Task: estimate the r2SCAN result for an O atom (neighbours Ga at 1.93 Å (which has 4 O), In at 2.20 Å (5 O), In at 2.26 Å (5 O), In at 2.28 Å (5 O); 2.64 Å from the defect) at an O vacancy holding one H (charge -1; as H on metal; the missing O was bonded to 2 In and 1 Ga; nearest metals Ga at 1.8 Å, In at 2.2 Å, In at 2.5 Å, Ga at 3.2 Å and In at 3.5 Å) in amorphous InGaZnO4 of low density (5.24 g/cm³) (remark: not checked against measurements; a learned potential made the glass; metals trap two of the electrons, and in HSE06 such forms are almost never as stable as charge +1; includes a lasting rearrangement of the glass; without the cell's charged background, about 0.2 eV higher per unit of positive charge; with the core hole its sign may differ).
Answer: initial-state oxygen 1s core-electron binding energy minus its mean value in the film without defects 0.74 eV and ΔE_B(O 1s, initial state) with respect to the same site in the defect-free cell 0.62 eV